First-principles data

| crystal | space group | system | theory | remark | result |
|---|---|---|---|---|---|
| Ca3Cu2Sb4Zn2 | P-3m1 | Li atom occupying a Zn lattice site, substitution level 1/6 | HSEsol | - | density of states within about 0.4 eV of the Fermi level 0.121 states/eV per atom |
| Cu2IrMg3(10-10) surface | P-3m1 | 7.6 Å thick layer | TM | doubtful | density of states within about 0.2 eV of the Fermi level 0.350 states/eV per atom |
| Al2C3V5 | R-3m | neutral vacant C site (site 2 of 2), 40 atoms per supercell | DFT (r2SCAN) | - | density of states within about 0.4 eV of the Fermi level 0.516 states/eV per atom |
| RhTeBr | P3m1 | - | HISS | - | mean electron mass 0.79 electron masses |
| CoPtZn2 | Fm-3m | Cu substituting for Zn, 1 in 16 | hybrid DFT (HSE06) | doubtful | spin polarisation near the Fermi level -12.70 %; net spin moment of the cell 13.62 μB; largest spin moment on one atom 1.865 μB |
| SrAuAs | P63/mmc | (11-20) surface, 6.7 Å film | hybrid DFT (HSE06) | - | computed smallest direct gap 0.256 eV |
| Ti6TaIn5 | Cmmm | (010) surface, 6.6 Å film | r2SCAN+D3(BJ) | - | work function 4.40 eV |
| Al2Hf6Ru | P-62m | neutral Ru antisite on the Hf site (13-fold site), 27 atoms per supercell, pure elements as reference | MS-PBEl | doubtful: it includes the strain energy of another functional's geometry | defect formation energy 0.40 eV |
| Al7As6Sb | R3m | neutral vacant As site (site 6 of 6), 42 atoms per supercell | DFT (r2SCAN) | - | computed gap between filled and empty levels 0.000 eV |
| CaYS2 | P4/mmm | (110) surface, 11.0 Å film | MVS | - | density of states within about 0.2 eV of the Fermi level 0.277 states/eV per atom |
| As2AuBa2Ni | P-6m2 | neutral vacant Ni site, 24 atoms per supercell | DFT (PBEsol) | - | density of states within about 0.4 eV of the Fermi level 0.454 states/eV per atom |
| Se4V5 | I4/m | Ag atom occupying a vanadium lattice site (12-fold site), substitution level 1/15 | DFT (PBEsol) | - | substitution energy 2.48 eV |
| NiN2S2 | C2/m | - | DFT (LDA) | doubtful: it relaxed to a cell whose proportions differ from the given one's by over 8% | energy of formation -0.33 eV per atom |
| MoNb2W(110) surface | P4/mmm | 6.8 Å thick layer | DFT (PBEsol) | - | surface energy 3.04 J/m² |
| VMo | Pmmn | - | DFT (PBEsol) | - | energy of formation -0.10 eV per atom |
| O6ScY3 | R-3 | S atom occupying an O lattice site (site 1 of 2), 4.17% S doping | MGGAC | - | computed widest gap near the Fermi level 4.877 eV; computed gap between filled and empty levels 4.877 eV |